Mg$_{4}$ZnSe$_{5}$ (space group R3m, No. 160); a fit to the RPA's screening (on r²SCAN's bands); inverse range of the screening: 1.15 Å⁻¹
CuInTeS (space group I2$_{1}$2$_{1}$2$_{1}$, No. 24); r²SCAN+rVV10; shear modulus: 23 GPa; Young's modulus: 61 GPa
KMn4Se8 (space group R-3m); r2SCAN (remark: the magnetic order is undecided); net magnetic moment: 1.00 μB/atom
LuPd$_{2}$Si(301) surface (space group Pnma, No. 62); r2SCAN; work function: 4.22 eV
LiAg3 (space group I4/mmm); r2SCAN; net magnetic moment: 0.00 μB/atom
SrGeO$_{3}$ (space group P-1, No. 2); r2SCAN; density: 4.57 g/cm³; energy above competing phases: -36 meV/atom; cohesive energy: 5.36 eV/atom; vs experiment: SrGeO3 (triclinic, P-1): density = 4.47 g/cm³ (direct density measurement)
FeVSbO$_{6}$ (space group P4$_{2}$nm, No. 102); derived from displacements and Berry phases for the dielectric response (r²SCAN); mean frequency of the polar vibrations: 152 cm⁻¹
As$_{2}$Te (space group P-3m1, No. 164); r²SCAN+D4, with independent particles; film's extinction coefficient k at 193 nm: 1.89; film's refractive index n at 193 nm: 0.92
EuGd$_{2}$Te$_{4}$ (space group P2/m, No. 10); Boltzmann equation in the hybrid HSE06; share of the lattice thermal conductivity that is tunnelling between modes at 300 K by the Boltzmann equation in HSE06: 3.57 %; mean width of the phonons, as a share of their frequency, in HSE06 at 300 K: 1.3 %
CsTeF$_{5}$ (space group Pnma, No. 62); r²SCAN+rVV10; density: 4.47 g/cm³; energy above competing phases: -50 meV/atom; cohesive energy: 3.73 eV/atom; vs experiment: density = 4.12 g/cm³ (orthorhombic, single crystal, measured density)
clinopyroxene NaScGe2O6; HSE06; computed band gap: 5.63 eV
ScZr$_{3}$N$_{4}$(201) surface (space group Cmmm, No. 65); r2SCAN; work function: 2.02 eV
Tb$_{5}$BiTe$_{5}$ (space group C2/m, No. 12); r2SCAN; phonon-limited resistivity at 300 K along the best direction in r2SCAN: 30.80 μΩ cm
Cs$_{2}$HfO$_{3}$ (space group Cmcm, No. 63); HSE06; computed band gap: 5.43 eV
In3GaO6 (space group R-3); strained cells' levels (r²SCAN, without spin-orbit coupling); electrons' deformation potential: 6.2 eV
Y3GeTe2 (space group Immm); r²SCAN+rVV10; net magnetic moment: 0.00 μB/atom
SrRuSi$_{2}$(061) surface (space group Cmcm, No. 63); r2SCAN; work function: 3.51 eV
Hf2Ga (space group I4/mcm); Ziman's formula (on r²SCAN's electron-phonon coupling, with PBEsol's spin-orbit correction); rise of the phonon-limited resistivity with temperature at 300 K in r2SCAN, with any correction for spin-orbit coupling: 0.351 % per K
GaAl$_{2}$P$_{3}$ (space group Cc, No. 9); r2SCAN; net magnetic moment: 0.00 μB/atom
ZrSnSe$_{4}$ (space group Imm2, No. 44), temperature: 300; Boltzmann equation in the hybrid HSE06+D3; mean lattice thermal conductivity at 300 K by the Boltzmann equation in HSE06: 3.71 W/(m K); lattice thermal conductivity in its worst direction at 300 K by the Boltzmann equation in HSE06: 1.28 W/(m K); ratio of the best direction's lattice thermal conductivity to the worst's at 300 K by the Boltzmann equation in HSE06: 4.53; mean width of the phonons, as a share of their frequency, at 300 K by the Boltzmann equation in HSE06: 2.40 %; share of the lattice thermal conductivity that is tunnelling between modes at 300 K by the Boltzmann equation in HSE06: 2.00 %
Ti$_{4}$NbC$_{4}$ (space group C2/m, No. 12); r2SCAN; density: 5.30 g/cm³; energy above competing phases: 0 meV/atom; cohesive energy: 7.10 eV/atom; states at Fermi level: 0.30 per eV per atom
Nb2Te2S (space group P21/m); Eliashberg theory (on r²SCAN's linear response, with PBEsol's spin-orbit correction); product of λ and the phonons' mean square energy: 181 meV²; logarithmic mean energy of the phonons that couple in r2SCAN, with any correction for spin-orbit coupling: 12.2 meV
Ba3Ca2Si2N6 (space group C2/c), (111) surface; r2SCAN; surface energy: 0.98 J/m2
Al$_{9}$Si$_{2}$O$_{16}$(BO$_{3}$) (space group Cm, No. 8), (20-1) surface plane; r2SCAN (remark: may be polar); surface energy: 1.68 J/m2
LuTa7O19 (space group P-6c2); r²SCANh; formation energy: -3.20 eV/atom
Zr$_{4}$Co$_{7}$Ge$_{6}$ (space group Im-3m, No. 229); r²SCAN, for the best-conducting or the mean polarisation (remark: above a zero of ε1 at 0.16 eV that is too damped to count); energy of the lowest plasmon for the best-conducting or the mean polarisation: 18.56 eV
La$_{2}$In$_{3}$Bi$_{3}$(112) surface (space group Pmmm, No. 47); r²SCAN+rVV10; surface energy: 0.67 J/m2
CsLaNb2O7 (space group P4/mmm); r²SCAN+rVV10; density: 5.56 g/cm³; energy above competing phases: 4 meV/atom; cohesive energy: 6.65 eV/atom
Bi$_{3}$TaO$_{7}$(001) surface (space group P-1, No. 2); r²SCAN+rVV10; surface energy: 0.58 J/m2
ScZr$_{2}$N$_{3}$ (space group P-3m1, No. 164); r2SCAN; formation energy: -2.04 eV/atom
SrCo$_{2}$Ga$_{3}$(20-21) surface (space group P6/mmm, No. 191); r2SCAN; work function: 3.35 eV
ScTe5 (space group P21/c); r2SCAN; shear modulus: 5 GPa; Young's modulus: 12 GPa